Calculated properties

The (001) facet of Hf2Ru5Ga2 intermetallic in Cmcm, #63 was studied in r²SCAN, where its surface energy equals 2.15 J/m².
Within GGA-PBEsol, the (0001) facet of Zr4SnC3 (zirconium tin carbide) in P63/mmc, #194 is found to have a surface energy of 2.00 J/m².
Within r²SCAN, the (10-12) facet of Ti4AlC3 (titanium aluminum carbide) in P63/mmc, #194 is found to have a surface energy of 2.35 J/m².
The (11-23) surface of ScZrFeAl3 in R3m was studied in r²SCAN, where its surface energy equals 1.70 J/m².
The (221) surface of Ir6BeGa4Al in C2/m was studied in r²SCAN, where its surface energy equals 1.76 J/m².
The (001) facet of Na2Th2Ir5Si5 (sodium thorium iridium silicide) in P4/nmm, #129 was studied in r2SCAN+rVV10, where its surface energy equals 0.33 J/m².
The (110) facet of ZnH(OH) in P213, #198 was studied in r²SCAN, where its surface energy equals 0.22 J/m².
The (114) surface of W3FeB3 in Cmcm was studied in r²SCAN, where its surface energy equals 3.09 J/m².
the Ga4As2O9 (001) surface in Cccm, #66 was studied in r²SCAN, where its surface energy equals 0.89 J/m².
Within r²SCAN, the (01-15) facet of Sr8O7(O2) in R-3m, #166 is found to have a surface energy of 0.85 J/m².
the LiBaSr2Mg2CuP4 (11-23) surface in P3, #143 was studied in r²SCAN, where its surface energy equals 0.71 J/m².
Within r2SCAN+rVV10, the In2SbSe2 (0001) surface in R-3m, #166 is found to have a surface energy of 0.13 J/m².
The (20-23) facet of Mg2Cu3Be intermetallic in P63/mmc, #194 was studied in GGA-PBEsol, where its surface energy equals 1.62 J/m².
The (101) facet of Ni5PtZn2 intermetallic in I4/mmm, #139 was studied in r²SCAN, where its surface energy equals 1.72 J/m².
Within r2SCAN+rVV10, the (110) surface of Mg2PdO4 in Imma is found to have a surface energy of 1.70 J/m².
The (110) facet of RhBi4 intermetallic in Im-3m, #229 was studied in r²SCAN (remark: perhaps lowered by a distortion), where its surface energy equals 0.18 J/m².